Simulation summary

SiO2 (amorphous, F coverage 4.1 nm⁻²), etch step (*O)SiF3 + ClF3(g) → *OClF2 + SiF4(g) (ClF3 breaking the last Si-O back bond; once the site has reacted with 1 HF), surface Si with pre-reaction bonds to F of 1.56, 1.57 and 1.57 Å and to O of 1.61 Å, of which the 1.61 Å one breaks, lateral cell area 1.45 nm² | r2SCAN+rVV10 (remark: one patch of a glass that a learned potential made; one site of one small amorphous model; the surface is metastable, as it has a lower form) | zero-point energy term ΔZPE in the reaction barrier from the adsorbed state 0.01 eV | transition-state ZPVE relative to that of the separated reactants 0.03 eV | ΔZPE_ads (before reaction) 0.02 eV
(111)-oriented silicon in which every top surface atom carries one H atom, etch step (*Si)Si(OH)3 + H2O(g) → *SiH + Si(OH)4(g) (H2O breaking the last Si-Si back bond; once the site has reacted with 2 H2O), 1.15 nm² supercell | r2SCAN+rVV10 | zero-point energy term ΔZPE in the reaction barrier from the adsorbed state 0.01 eV | transition-state ZPVE relative to that of the separated reactants 0.12 eV | ΔZPE_ads (before reaction) 0.11 eV